Simulation summary

At the r2SCAN+U level, K<sub>2</sub>Mn(SO<sub>4</sub>)<sub>2</sub>·2H<sub>2</sub>O (space group P-1) shows an electric field gradient (EFG) V<sub>zz</sub> at manganese nuclei of -1.70 ×10²¹ V/m², a (V<sub>xx</sub> − V<sub>yy</sub>)/V<sub>zz</sub> at the Mn site of 0.87, an absolute value of eQV_zz/h at the manganese nucleus of 13.6 MHz and a highest ν<sub>NQR</sub>(Mn) of 3.67 MHz.
According to DFT-r2SCAN, V<sub>5</sub>Ge<sub>2</sub>As (space group I4/mcm) has an electric field gradient (EFG) V<sub>zz</sub> at germanium nuclei of 7.53 ×10²¹ V/m², a (V<sub>xx</sub> − V<sub>yy</sub>)/V<sub>zz</sub> at the Ge site of 0.51, an absolute value of eQV_zz/h at the germanium nucleus of 35.7 MHz, a highest ν<sub>NQR</sub>(Ge) of 5.82 MHz, an electric field gradient (EFG) V<sub>zz</sub> at arsenic nuclei of 5.83 ×10²¹ V/m² and a (V<sub>xx</sub> − V<sub>yy</sub>)/V<sub>zz</sub> at the As site of 0.00.
According to r2SCAN+rVV10, PaSbS<sub>4</sub> (space group C2/m) has an electric field gradient (EFG) V<sub>zz</sub> at protactinium nuclei of 28.1 ×10²¹ V/m², a (V<sub>xx</sub> − V<sub>yy</sub>)/V<sub>zz</sub> at the Pa site of 0.13, an electric field gradient (EFG) V<sub>zz</sub> at antimony nuclei of 5.50 ×10²¹ V/m², a (V<sub>xx</sub> − V<sub>yy</sub>)/V<sub>zz</sub> at the Sb site of 0.40, an absolute value of eQV_zz/h at the antimony nucleus of 72.2 MHz and a highest ν<sub>NQR</sub>(Sb) of 21.0 MHz.
According to DFT-r2SCAN, the Pr-Pd-Cd compound Pr<sub>6</sub>Pd<sub>13</sub>Cd<sub>4</sub> (space group Im-3m) has an electric field gradient (EFG) V<sub>zz</sub> at cadmium nuclei of 14.3 ×10²¹ V/m² and a (V<sub>xx</sub> − V<sub>yy</sub>)/V<sub>zz</sub> at the Cd site of 0.00.
At the DFT-r2SCAN level, Mn<sub>3</sub>CP (space group Cmcm) shows an electric field gradient (EFG) V<sub>zz</sub> at carbon nuclei of -1.32 ×10²¹ V/m², a (V<sub>xx</sub> − V<sub>yy</sub>)/V<sub>zz</sub> at the C site of 0.70, an electric field gradient (EFG) V<sub>zz</sub> at phosphorus nuclei of -0.21 ×10²¹ V/m² and a (V<sub>xx</sub> − V<sub>yy</sub>)/V<sub>zz</sub> at the P site of 0.11.
According to DFT-r2SCAN, FePtP (iron platinum phosphide) (space group P4/nmm) has an electric field gradient (EFG) V<sub>zz</sub> at iron nuclei of 3.95 ×10²¹ V/m², a (V<sub>xx</sub> − V<sub>yy</sub>)/V<sub>zz</sub> at the Fe site of 0.00, an electric field gradient (EFG) V<sub>zz</sub> at phosphorus nuclei of -0.87 ×10²¹ V/m² and a (V<sub>xx</sub> − V<sub>yy</sub>)/V<sub>zz</sub> at the P site of 0.00.
At the DFT-r2SCAN level, ZrCo<sub>2</sub>Si<sub>2</sub> (zirconium cobalt silicide) (space group I4/mmm) shows an electric field gradient (EFG) V<sub>zz</sub> at zirconium nuclei of -1.02 ×10²¹ V/m², a (V<sub>xx</sub> − V<sub>yy</sub>)/V<sub>zz</sub> at the Zr site of 0.00, an absolute value of eQV_zz/h at the zirconium nucleus of 4.33 MHz, a highest ν<sub>NQR</sub>(Zr) of 1.30 MHz, an electric field gradient (EFG) V<sub>zz</sub> at cobalt nuclei of -0.83 ×10²¹ V/m² and a (V<sub>xx</sub> − V<sub>yy</sub>)/V<sub>zz</sub> at the Co site of 0.00.
According to DFT-r2SCAN, Mn<sub>4</sub>TiS<sub>8</sub> (manganese titanium sulfide) (space group R-3m) has an electric field gradient (EFG) V<sub>zz</sub> at titanium nuclei of -1.65 ×10²¹ V/m², a (V<sub>xx</sub> − V<sub>yy</sub>)/V<sub>zz</sub> at the Ti site of 0.00, an absolute value of eQV_zz/h at the titanium nucleus of 9.86 MHz and a highest ν<sub>NQR</sub>(Ti) of 2.11 MHz.